DFT results

WMnFeGa in P4222, at 10 GPa
functional: DFT (r2SCAN)
volumetric strain: -3.589 %

Co5Sb5V4 in I-4, biaxially strained by -1% in the (100) plane
functional: PET-OMat-S (machine-learned potential)
mean atomic volume: 16.9 Å^3/atom

BiSe2 in P-1, pressurized to 3 GPa
functional: rVV10
mean atomic volume: 27.8 Å^3/atom

Li7Rh in Fm-3m, shear strain of +2.25% between the [001] and [110] directions
functional: DFT (LDA)
average DOS within approximately ±0.2 eV of the Fermi level: 0.402 states/eV per atom
strain energy: 0.484 meV/atom
σ_shear: 0.467 GPa